Compound	Space group	Functional	Average distance from the W site to the atoms in its nearest-neighbour shell [Å]
S5Ta2Te3W2	Cm, #8	PBE+D3(BJ)	2.424